First-principles data

bare (001) surface of monoclinic HfO2, C atom (in C3H9Si; bonded to 3 H and Si; C-Si 1.86 Å; one of 2 alike) of reacted SiHMe3 (split into C3H9Si (on Hf and O) and H (on Hf)), at a coverage of 0.95/nm² by r2SCAN ΔSCF on r2SCAN+rVV10 geometries (remark: its lab check passed, but had no case like this; the surface is metastable, as it has a lower form; other products may be lower) => C 1s binding energy (referenced to the vacuum level of the adsorbate-free surface, calibrated to one measured line) 289.64 eV